## hydroxylated α-cristobalite SiO2(101) (single silanols, 4.9 OH/nm²), surface O atom (bonded to H and Si, and to In of the adsorbate; donating an H bond to O; 0.1 Å below the adsorbate-free surface's top heavy atom) beside intact adsorbed InI3, surface coverage 0.61 nm⁻²
r2SCAN+rVV10 results
bond length O-H: 0.98 Å
bond length O-Si: 1.67 Å
bond length O-In (to the adsorbate): 2.26 Å
hydrogen-bond length from H to its acceptor (donated to O): 2.08 Å